According to r2SCAN+U+rVV10, iron rhenium bromide (FeReBr7) (space group Pc, #7) has a formation energy of -0.5 eV/atom.
According to r2SCAN meta-GGA, ScPt5 (space group P-62m) has a formation energy of -0.7 eV/atom.
According to r2SCAN+rVV10, europium cadmium arsenide (Eu2Cd2As3) (space group C2/m, #12) has a formation energy of -0.9 eV/atom.
According to r2SCAN meta-GGA, the Ca-Mg-Rh compound CaMg9Rh2 (space group I4_1/amd, #141) has a formation energy of -0.2 eV/atom.
According to r2SCAN meta-GGA, lithium neptunium selenide (Li3NpSe4) (space group P2/c, #13) has a formation energy of -1.4 eV/atom.
According to r2SCAN meta-GGA, ruthenium iridium copper silicide (RuIrCuSi) (space group F-43m, #216) has a formation energy of -0.3 eV/atom.
At the r2SCAN+rVV10 level, Ba11Nb6S28 (space group P1) shows a formation energy of -1.8 eV/atom.
At the r2SCAN meta-GGA level, TmIrSn (space group P-62m) shows a formation energy of -0.9 eV/atom.
According to r2SCAN+rVV10, cesium mercury iodide (Cs3HgI3) (space group R-3, #148) has a formation energy of -1.4 eV/atom.
According to r2SCAN meta-GGA, the Co-Ni-Ir compound CoNiIr (space group Cmcm, #63) has a formation energy of 0.1 eV/atom.
According to r2SCAN meta-GGA, Ce5YP6 (space group C2/m) has a formation energy of -1.8 eV/atom.
According to r2SCAN+rVV10, SiC3H9Cl (space group P2_1/m, #11) has a formation energy of -0.4 eV/atom.
According to r2SCAN meta-GGA, lanthanum rhodium antimonide (La2Rh2Sb) (space group Immm, #71) has a formation energy of -1.0 eV/atom.
At the r2SCAN meta-GGA level, the Y-Mn-Pd compound YMn3Pd12 (space group P4/mmm, #123) shows a formation energy of -0.5 eV/atom.
At the r2SCAN+U level, magnesium tantalum vanadium oxide (MgTaV2O6) (space group P1, #1) shows a formation energy of -2.8 eV/atom.
According to r2SCAN meta-GGA, Li4Sr2CaAs4 (space group Immm) has a formation energy of -1.1 eV/atom.